crystal, symmetry, theory, Reuss bulk modulus at 300 K by a learned potential [GPa]
tetragonal intermetallic NiGa5, "I4/mcm, tetragonal", "a learned potential, Reuss's bound at 300 K, on a structure that the potential relaxed and DFT didn't", 77.8